With PBEsol, we obtain for hexagonal TaN in P-62m ((0001) plane strained biaxially by -1.5%) a lattice constant a of 5.105 Å, a lattice constant c of 2.922 Å, a density of 14.73 g/cm³, a mean distance to the nearest neighbour of 2.061 Å, a shortest distance from N to its first shell of neighbours of 2.020 Å and a longest distance from N to its first shell of neighbours of 2.142 Å. As measured, unstrained TaN (hexagonal, P-62m) has a density of 14.36 g/cm³ (theoretical (X-ray) density). As measured, unstrained TaN (ε, hexagonal, P-62m) has a = 5.191, c = 2.906 Å. With PBE, we obtain for hexagonal NbMoCo$_{6}$ in P-6m2 (-1.2% [11-20] uniaxial strain) a lattice constant a of 5.132 Å, a lattice constant c of 4.124 Å, a density of 9.655 g/cm³, a mean distance to the nearest neighbour of 2.471 Å, a shortest distance from Nb to its first shell of neighbours of 2.536 Å and a longest distance from Nb to its first shell of neighbours of 2.583 Å.